Sr_Mo in 2H-MoS2 (chemical potentials referenced to the elemental phases) was studied in DFT-HSE06 (remark: a lower state may be missing; a hybrid suits this metal reservoir poorly; not checked against measurements), where its formation energy with Fermi level in mid gap equals 4.78 eV, its most stable charge with Fermi level in mid gap equals -1 e, its formation energy with Fermi level at valence band top (charge -1) equals 5.51 eV and its formation energy with Fermi level at valence band top (charge -2) equals 6.42 eV.

O_C in zinc-blende SiC (chemical potentials referenced to the elemental phases) was studied in r2SCAN with HSE06 band edges (remark: not checked against measurements), where its formation energy with Fermi level in mid gap equals -2.35 eV and its most stable charge with Fermi level in mid gap equals 2 e.

Ru_i in B3 AlP (chemical potentials referenced to the elemental phases) was studied in r2SCAN with HSE06 band edges (remark: a lower state may be missing; not checked against measurements), where its formation energy with Fermi level in mid gap equals 2.02 eV and its most stable charge with Fermi level in mid gap equals 1 e.

Within r2SCAN+rVV10 with HSE06 band edges, Mg_Al in In3AlAs4 in P-43m (ordered alloy, elemental reference states for all atomic chemical potentials) (remark: not checked against measurements) is found to have a formation energy with Fermi level in mid gap of 0.33 eV and a most stable charge with Fermi level in mid gap of -1 e.

Within r2SCAN with HSE06 band edges, In_Hf in HfZrO4 in P-1 (ordered alloy, elemental reference states for all atomic chemical potentials) (remark: not checked against measurements) is found to have a formation energy with Fermi level in mid gap of 6.43 eV and a most stable charge with Fermi level in mid gap of -1 e.

Within DFT-HSE06, Ca_Ga in beta-Ga2O3 (at the 4i position with 6 O nearest neighbours, average bond length 2.00 Å, with elemental reservoirs) (remark: a lower state may be missing; not checked against measurements) is found to have a formation energy with Fermi level in mid gap of -0.18 eV, a most stable charge with Fermi level in mid gap of -1 e, a formation energy with Fermi level at valence band top (charge +1) of 0.87 eV, a formation energy with Fermi level at valence band top (charge 0) of 1.21 eV and a formation energy with Fermi level at valence band top (charge -1) of 1.94 eV.

Ga_Zn in Zn2SnO4 in P4122 (at the 4a Wyckoff position, CN = 6 (O), d_avg = 2.13 Å, Δμi = 0 for all exchanged species, referenced to the pure elements) was studied in DFT-HSE06 (remark: not checked against measurements), where its formation energy with Fermi level in mid gap equals -1.93 eV, its most stable charge with Fermi level in mid gap equals 1 e and its formation energy with Fermi level at valence band top (charge +1) equals -3.60 eV.

Within r2SCAN with HSE06 band edges, C_i in ScAl7N8 in Cm (ordered alloy, under the most favorable growth conditions for the defect, Δμ_C = 0 eV relative to the elemental phase) (remark: a lower state may be missing; not checked against measurements) is found to have a formation energy with Fermi level in mid gap of 5.23 eV.

Interstitial Si in zinc-blende InP in F-43m (with the pure elements as reservoirs) was studied in DFT-HSE06 (remark: a lower state may be missing; not checked against measurements), where its formation energy with Fermi level in mid gap equals 2.94 eV, its most stable charge with Fermi level in mid gap equals 2 e and its formation energy with Fermi level at valence band top (charge +2) equals 1.52 eV.

Sb on Ta's site in ferroelectric LiTaO3 in R3c (with the pure elements as reservoirs) was studied in rev-vdW-DF2 with HSE06 band edges (remark: not checked against measurements), where its formation energy with Fermi level in mid gap equals 5.54 eV and its most stable charge with Fermi level in mid gap equals 0.00 e.

Within rev-vdW-DF2 with HSE06 band edges, O_Ge in zinc-blende GeSi (chemical potentials referenced to the elemental phases) (remark: not checked against measurements) is found to have a formation energy with Fermi level in mid gap of -1.07 eV and a most stable charge with Fermi level in mid gap of -1 e.

Within rev-vdW-DF2 with HSE06 band edges, Mn on Ga's site in zinc-blende GaSb in F-43m (with the pure elements as reservoirs) (remark: an unsure finite-size correction; not checked against measurements) is found to have a formation energy with Fermi level in mid gap of 1.10 eV and a most stable charge with Fermi level in mid gap of -1 e.

Pd_Zr in ZrO2 in Pca21 (chemical potentials referenced to the elemental phases) was studied in DFT-HSE06 (remark: a hybrid suits this metal reservoir poorly; not checked against measurements), where its formation energy with Fermi level in mid gap equals 10.25 eV, its most stable charge with Fermi level in mid gap equals -2 e, its formation energy with Fermi level at valence band top (charge +2) equals 9.41 eV, its formation energy with Fermi level at valence band top (charge +1) equals 10.21 eV, its formation energy with Fermi level at valence band top (charge 0) equals 11.09 eV and its formation energy with Fermi level at valence band top (charge -1) equals 13.10 eV.

Within r2SCAN with HSE06 band edges, Rh_Zn in ZnO (chemical potentials referenced to the elemental phases) (remark: not checked against measurements) is found to have a formation energy with Fermi level in mid gap of 3.78 eV and a most stable charge with Fermi level in mid gap of 1 e.

Within DFT-HSE06, Fe_Cd in CdTe (chemical potentials referenced to the elemental phases) (remark: a hybrid suits this metal reservoir poorly; not checked against measurements) is found to have a formation energy with Fermi level in mid gap of 0.40 eV, a most stable charge with Fermi level in mid gap of 0.00 e and a formation energy with Fermi level at valence band top (charge 0) of 0.40 eV.

N_O in Cu2O in Pn-3m (chemical potentials referenced to the elemental phases) was studied in DFT-HSE06 (remark: not checked against measurements), where its formation energy with Fermi level in mid gap equals 2.84 eV, its most stable charge with Fermi level in mid gap equals -1 e, its formation energy with Fermi level at valence band top (charge +1) equals 3.07 eV, its formation energy with Fermi level at valence band top (charge 0) equals 3.25 eV and its formation energy with Fermi level at valence band top (charge -1) equals 3.85 eV.